Calculated properties

Compound, Symmetry, Method, Result, lab value
Nb2GaC, "P63/mmc, #194", DFT-LDA, cell length a 3.094 Å; c 13.33 Å, a = 3.13 Å (H phase (Cr2AlC type))
β-Si3N4, P63/m, DFT (PBEsol), cell length a 7.628 Å; c 2.912 Å; D_calc 3.176 g/cc; ⟨dNN⟩ 1.737 Å; separation of the closest pair of atoms 1.734 Å, "a = 7.608, c = 2.911 Å (β), density = 3.19 g/cm³ (β, hexagonal, theoretical density)"